First-principles data

Ti3MoCu2 in P4/mmm; r2SCAN+SOC; formation energy -0.09 eV per atom
In5PAs3Sb in Imm2; r2SCAN; formation energy -0.34 eV per atom
VMo in P4/nmm; MS-B86bl (remark: doubtful: it includes the strain energy of another functional's geometry); formation energy -0.12 eV per atom
BaMgS2 in Pmmn; HSE06; formation energy -1.94 eV per atom